Simulation summary

| compound | symmetry | theory | theoretical lowest direct band-gap energy E_dir [eV] | observed |
|---|---|---|---|---|
| InGaZnO4 | R3m | HSEsol | 2.687 | InGaZnO4 (R-3m): band gap 3.5 eV (single crystal) |